{"formula": "adsorbate-free Ir(111)", "case": "Cl atom (bonded to Mo) of intact adsorbed MoOCl4, adsorbate coverage of 0.98 per nm²", "xc": "RPBE ΔSCF on r2SCAN+rVV10 geometries", "remark": "its lab check passed, but had no case like this; partly dissociated, with a bond stretched by over 18%; at best metastable, as a reacted form is lower; a charge-transfer final state, so the main line may lie higher", "core-level Cl 2p3/2 binding energy (from the Fermi level, calibrated to one measured line) [eV]": 197.72}
{"formula": "hydroxylated monoclinic HfO2(-111), with 2.3 terminal OH and 2.3 bridging OH per nm²", "case": "Cl atom (in Cl3Hf; bonded to Hf, and to Hf of the surface; Cl-Hf 2.50 Å, Cl-surface Hf 2.69 Å) of the adsorbed product of the step O-H* + HfCl4 → O-HfCl3* + HCl, coverage 0.76 per nm²", "xc": "r2SCAN ΔSCF on r2SCAN+rVV10 geometries", "remark": "its lab check passed, but had no case like this; the product may have lower forms", "core-level Cl 2p3/2 binding energy (from the vacuum level of the adsorbate-free surface, calibrated to one measured line) [eV]": 203.93}
{"formula": "gaseous niobium pentachloride (NbCl5)", "case": "Cl atom (bonded to Nb; Cl-Nb 2.32 Å; one of 2 alike), isolated gas-phase molecule", "xc": "HSE06 ΔSCF on r2SCAN+rVV10 geometries", "remark": "its lab check passed, but lacked some of these elements", "core-level Cl 2p3/2 binding energy (from the vacuum level, calibrated to one measured line) [eV]": 205.47, "core-level Cl 2p3/2 binding-energy shift (relative to Cl bonded to H in gaseous HCl) [eV]": -1.92}
{"formula": "α-cristobalite SiO2(101) slab with single (Q3) silanols at a coverage of 4.9 nm⁻²", "case": "Cl atom (in C2H5Cl3Mo; bonded to Mo; one of 2 alike) of the adsorbed product of the step O-MoCl4* + BEt3 → O-MoEtCl3* + BEt2Cl (earlier: MoCl5 binds at O-H and loses Cl as HCl), adsorbate coverage of 0.61 per nm²", "xc": "PBEsol ΔSCF on r2SCAN+rVV10 geometries", "remark": "its lab check passed, but had no case like this; the product may have lower forms", "core-level Cl 2p3/2 binding energy (from the vacuum level of the adsorbate-free surface, calibrated to one measured line) [eV]": 204.80}